First-principles data

Within LDA on r2SCAN+rVV10 geometries, a w-Al$_{0.67}$Sc$_{0.33}$N(0001) capacitor (Pt(111) electrodes, shorted, V = 0) (single-domain ordered-alloy slab with 8 cation planes, minority cations forming zigzag chains, fcc platinum strained to fit the slab, atomically abrupt interfaces) (remark: the same calculation in r2SCAN+rVV10 missed its lab check; includes any change in the interface's bonding) is found to have a change in the electron barrier on polarization switching (pointing away from the electrode minus toward it) of -0.31 eV. Within r2SCAN+rVV10, a ferroelectric Pca2_1 Hf$_{0.5}$Zr$_{0.5}$O$_{2}$(111) film sandwiched between Ru(0001) electrodes under short-circuit conditions (6 cation planes thick, ordered alloy, hcp Ru strained to fit the film, abrupt single-domain model, polarization counted from cubic fluorite, with Al in place of all the outermost cations and 1/2 O removed for each outermost cation at its top interface, at the top electrode) (remark: this method missed its lab check; includes any change in the interface's bonding) is found to have a change in the electron barrier on polarization switching (pointing away from the electrode minus toward it) of 0.13 eV, a change in the electron barrier on polarization switching (pointing away from the electrode minus toward it, scaled to a thick film) of 0.13 eV and an effective screening length of 0.019 Å. Within r2SCAN+rVV10, a ferroelectric Pca2_1 Hf$_{0.5}$Zr$_{0.5}$O$_{2}$(001) film sandwiched between W(110) electrodes under short-circuit conditions (8 cation planes thick, ordered alloy, bcc W strained to fit the film, abrupt single-domain model, polarization counted from cubic fluorite, with Ta in place of all the outermost cations and 1/2 O added for each outermost cation at its top interface, at the top electrode) (remark: this method missed its lab check; includes any change in the interface's bonding) is found to have a change in the electron barrier on polarization switching (pointing away from the electrode minus toward it) of 0.76 eV, a change in the electron barrier on polarization switching (pointing away from the electrode minus toward it, scaled to a thick film) of 0.78 eV and an effective screening length of 0.063 Å.